orthorhombic MgSiN2 (space group Pna21), (100) surface, 10.6 Å film / PBE / mean NN distance: 1.789 Å / film thickness (nucleus to nucleus): 9.056 Å / smallest interatomic separation: 1.650 Å
SrMg2As2 (space group P-3m1), In substituting for Mg, under -3% of biaxial strain in the (0001) plane (on the ordered crystal's own axes), 8.33% In / PBE (remark: doubtful) / total spin magnetic moment of the cell: 0.138 μB / largest single-site spin moment (m_max): 0.004 μB
Zn12SeSTe10 (space group P1) / r2SCAN / E_f: -0.61 eV atom⁻¹
Si2CGe (space group R3m), substitutional Sb impurity at the Si site (Sb_Si) (3-fold site), x_Sb = 25% / LDA / average DOS within approximately ±0.4 eV of the Fermi level: 0.250 states/eV per atom
PtP2SnSe6 (space group C2), sheet, 2 layers / PBE / E_vac − E_CBM: 4.33 eV
(0001)-oriented tellurium-I surface, d_slab = 11.9 Å / HSE06 / E_vac − E_CBM: 4.94 eV [experimental value: Te (P3121): electron affinity = 4.6 eV]
TaNb2Cr3N6 (space group P31m) / r2SCAN / mean atomic volume: 11.9 Å3/atom
Re3N (space group P-6m2), (11-20) surface, 8.4 Å film / PBEsol / surface energy: 4.06 J/m^2
(11-20)-oriented Zn2PI surface (space group P3m1), d_slab = 6.1 Å / revPBE+D3 / ionization potential (IP): 5.41 eV
(100)-oriented gallium(III) sulfide surface (space group Imm2), d_slab = 9.1 Å / LDA / mean NN distance: 2.218 Å / film thickness (nucleus to nucleus): 9.025 Å / smallest interatomic separation: 2.175 Å
CoNiB2 (space group C2/m) / MACE-MPA-0 (machine-learned potential) / minimum optical phonon frequency ω_min at the Γ point (imaginary modes negative): 163.1 cm-1
(111)-oriented Cu3Au-type MnPt3 surface, d_slab = 4.5 Å / PBEsol (remark: doubtful) / spin polarisation near the Fermi level: 3.20 %